Crystal; Space group; Theory; Result
monoclinic copper scandium telluride (CuScTe2); P2/m, monoclinic; r2SCAN+rVV10; "mean Bader charge on copper atoms 0.23 e; mean Bader charge on scandium atoms 1.66 e; mean Bader charge on tellurium atoms -0.95 e"
Rh3AuGa2; P4/mmm; DFT-r2SCAN; E_f -0.48 eV atom⁻¹
hexagonal intermetallic BaAl3; P63/mmc, hexagonal; DFT-r2SCAN; avg. Im ε_inter for λ from 800 to 2500 nm 19
BaCuScTeSe2; Cmcm; r2SCAN+rVV10; "mean Bader charge on barium atoms 1.43 e; mean Bader charge on copper atoms 0.22 e; mean Bader charge on scandium atoms 1.77 e; mean Bader charge on tellurium atoms -1.01 e; mean Bader charge on selenium atoms -1.20 e"
CsPuO4; P21/c; r2SCAN+U; "shortest Pu–O bond length 1.81 angstrom; shortest Cs–O bond length 3.02 angstrom"
orthorhombic intermetallic CaIrGaAl; Cmc21, orthorhombic; DFT-r2SCAN; "plasma frequency ωp 4.68 eV; Fermi velocity vF (rms) 6.04 ×10⁵ m/s; ρ0 × λ 14.5 ×10⁻¹⁶ Ω m²; lowest Drude plasma frequency 2.46 eV; largest intraband plasma frequency 5.57 eV; resistivity scaling figure of merit ρλ for the best axis 10.9 ×10⁻¹⁶ Ω m²"
rhombohedral intermetallic La4MgZn2; R-3m, rhombohedral; DFT-r2SCAN; "mean Bader charge on lanthanum atoms 0.80 e; mean Bader charge on magnesium atoms 0.27 e; mean Bader charge on zinc atoms -1.74 e"
triclinic Tl2I3O9; P-1, triclinic; DFT-r2SCAN; "calculated volume deformation potential of the minimum direct band gap 1.51 eV; bulk modulus 29.6 GPa"
tetragonal yttrium zirconium manganese germanide (YZrMn4Ge4); P4/mmm, tetragonal; DFT-r2SCAN; "volume dependence of the magnetic moment, ∂ln m/∂ln V 0.83; bulk modulus 92.2 GPa"
orthorhombic intermetallic Y6Ni2Al; Immm, orthorhombic; DFT-r2SCAN; "nearest-neighbour spacing d(Ni–Ni) 2.36 angstrom; shortest Y–Ni bond length 2.75 angstrom; shortest Y–Al bond length 3.02 angstrom"
Y2NbRu2; Immm; DFT-r2SCAN; E_f -0.33 eV atom⁻¹
monoclinic calcium lanthanum hafnium phosphide (CaLa2HfP4); P2/m, monoclinic; DFT-r2SCAN; "size of the Hf NMR quadrupolar coupling CQ 839 MHz; highest-frequency Hf NQR line 180 MHz"